DFT results

* MgCdZn2O4 [I-42m]: r2SCAN+SOC intrinsic carrier concentration ni at T = 900 K 2.2e+16 cm⁻³
* Cd4TeSe3 [P-43m]: HSE06+SOC intrinsic carrier concentration ni at T = 900 K 1.2e+16 cm⁻³
* SnP3 [R-3m]: r2SCAN+SOC (remark: The undoped crystal's own electrons and holes change the coefficient by 10 μV/K or more up to 10²¹ per cm³ at 300 K, up to 10²¹ at 600 K and up to 10²¹ at 900 K, and the second set's often at heavier doping and lower temperature too. Those values hang on the overlap, and on giving electrons and holes the same relaxation time. r2SCAN can close a real gap. HSE06 gives these bands no gap) intrinsic carrier concentration ni at T = 300 K 2.7e+21 cm⁻³, intrinsic carrier concentration ni at T = 600 K 2.7e+21 cm⁻³, intrinsic carrier concentration ni at T = 900 K 2.7e+21 cm⁻³
* Ti2Sn [P63/mmc]: HSE06+SOC intrinsic carrier concentration ni at T = 300 K 9.7e+19 cm⁻³, intrinsic carrier concentration ni at T = 600 K 3e+20 cm⁻³, intrinsic carrier concentration ni at T = 900 K 6.2e+20 cm⁻³
* W3Te2Se4 [P-6m2]: r2SCAN+SOC (remark: The undoped crystal's own electrons and holes change the coefficient by 10 μV/K or more up to 10¹⁸ per cm³ at 600 K and up to 10¹⁹ at 900 K, and the second set's often at heavier doping and lower temperature too. Those values, of which some even have their sign reversed, hang on the gap, and on giving electrons and holes the same relaxation time. r2SCAN usually makes a gap too narrow. HSE06 gives these bands a gap of 0.77 eV) intrinsic carrier concentration ni at T = 300 K 8e+14 cm⁻³, intrinsic carrier concentration ni at T = 600 K 4e+17 cm⁻³, intrinsic carrier concentration ni at T = 900 K 4.6e+18 cm⁻³
* Ag2HgSiSe2S2 [Fmm2]: r2SCAN+SOC (remark: The undoped crystal's own electrons and holes change the coefficient by 10 μV/K or more up to 10¹⁸ per cm³ at 600 K and up to 10¹⁹ at 900 K, and the second set's often at heavier doping and lower temperature too. Those values, of which some even have their sign reversed, hang on the gap, and on giving electrons and holes the same relaxation time. r2SCAN usually makes a gap too narrow. HSE06 gives these bands a gap of 1.08 eV) intrinsic carrier concentration ni at T = 300 K 1.3e+15 cm⁻³, intrinsic carrier concentration ni at T = 600 K 3.1e+17 cm⁻³, intrinsic carrier concentration ni at T = 900 K 2.7e+18 cm⁻³
* B2 ScRh: r2SCAN+SOC (remark: The undoped crystal's own electrons and holes change the coefficient by 10 μV/K or more up to 10²¹ per cm³ at 300 K, up to 10²¹ at 600 K and up to 10²¹ at 900 K, and the second set's often at heavier doping and lower temperature too. Those values, of which some even have their sign reversed, hang on the overlap, and on giving electrons and holes the same relaxation time) intrinsic carrier concentration ni at T = 300 K 2.3e+21 cm⁻³, intrinsic carrier concentration ni at T = 600 K 2.4e+21 cm⁻³, intrinsic carrier concentration ni at T = 900 K 2.5e+21 cm⁻³
* TeSe [P1]: HSE06+SOC intrinsic carrier concentration ni at T = 600 K 5.5e+15 cm⁻³, intrinsic carrier concentration ni at T = 900 K 2.5e+17 cm⁻³